DFT results

Q: What does HSE give for SrPdO3 (Cmcm)?
A: The computed band gap is 2.11 eV.

Task: estimate the HSE result for Y5GaS5 (C2/m, No. 12).
Answer: computed band gap 0.00 eV

Q: What does GW (G0W0 from r²SCAN) give for ilmenite-type ZnTiO3 (R-3, No. 148)?
A: The computed band gap is 5.06 eV.
Measurements on it find a band gap of 3.1 eV.

Task: estimate the HSE result for Si (Imma, No. 74).
Answer: computed band gap 1.44 eV
Experimentally, Si (Fd-3m) has a band gap of 1.09 eV (pure).

Task: estimate the r²SCAN result for Sr4Cu3In (Pmm2).
Answer: computed band gap 0.00 eV

Q: What does HSE give for Rb3TlI4 (I4/mmm, No. 139)?
A: The computed band gap is 3.81 eV.

Task: estimate the HSE result for C26H30N12O8 (P-1, No. 2).
Answer: computed band gap 3.85 eV

Task: estimate the HSE result for Sr2AmOsO6 (P21/c, No. 14).
Answer: computed band gap 1.28 eV

Task: estimate the HSE result for Zn2SiSe4 (I-42m, No. 121).
Answer: computed band gap 3.12 eV

Q: What does HSE give for Li2Ca2Si5O13 (P-1, No. 2)?
A: The computed band gap is 6.71 eV.

Q: What does HSE give for Mg3Mo2O8(OH)2 (P21/c, No. 14)?
A: The computed band gap is 5.65 eV.

Task: estimate the r²SCAN result for Fr3RhF6 (Fm-3m).
Answer: computed band gap 2.82 eV

Task: estimate the HSE result for Nb2SeSBr2 (Imm2, No. 44).
Answer: computed band gap 0.88 eV

Q: What does HSE give for La2NiGe2 (C2/m, No. 12)?
A: The computed band gap is 0.00 eV.

Task: estimate the HSE result for Ni(NH3)2C2O4 (C2/c, No. 15).
Answer: computed band gap 4.31 eV

Q: What does HSE give for RbAuPSe2S (C2/m, No. 12)?
A: The computed band gap is 1.93 eV.